Calculated properties

| crystal | space group | system | functional | remark | result |
|---|---|---|---|---|---|
| the gas-phase dissociative ionization e⁻ + SiF2I2 → SiFI2⁺ + F + 2 e⁻ | - | - | ωB97M-V//ωB97X-D3(BJ) | not checked against measurements | thermochemical onset at 0 K 13.99 eV |
| BaCu4As2 | R-3m | r2SCAN structure | PBEsol + Boltzmann transport with a constant mean free path | not checked against measurements | Δρ⊥/ρ0 (orbital, averaged over three axes, Bλ = 100 T·nm) 1.6 %; Δρ⊥/ρ0 (orbital, averaged over three axes, Bλ = 1000 T·nm) 44 %; longitudinal orbital magnetoresistance Δρ/ρ at Bℓ = 100 T nm, averaged over three axes 0.65 %; longitudinal orbital magnetoresistance Δρ/ρ at Bℓ = 1000 T nm, averaged over three axes 14 % |
| zinc-blende AlP | F-43m | Ru on Al's site | r2SCAN with HSE06 band edges | - | highest thermodynamically stable charge state 1 e; minimum stable charge state -1 e |
| Si(111), with one H on each top Si atom | - | etch step (*Si)GeH2Cl → *SiCl + GeH2(g) (GeH2 leaving), 1.15 nm² cell | ωB97M-V//r2SCAN+rVV10 with a CCSD(T) cluster correction | r2SCAN+rVV10 missed its lab check on desorption | ΔE to the separated products 1.85 eV |